DD-PBE0 on HSE06 geometries predicts that the F(O)–Sc(Hf) pair in polar orthorhombic hafnium(IV) oxide in Pca2₁, orthorhombic (charge -1, spin 1/2, on the O site with 3 Hf at a mean 2.10 Å, about C1 symmetry, nucleus: Hf with 7 O at 2.06 to 2.25 Å, 3.44 Å from the atom with the most spin) (remark: hardly checked against measurements for such a metal; this charge is never the stable one; the electron may be partly the host's own; the orbital term is left out, and may be large; the isotropic part lacks core polarization) has an isotropic component of the ¹⁷⁷Hf hyperfine tensor of -9.06 MHz and a dipolar ¹⁷⁷Hf hyperfine coupling constant T (A∥ = a_iso + 2T) of 1.93 MHz.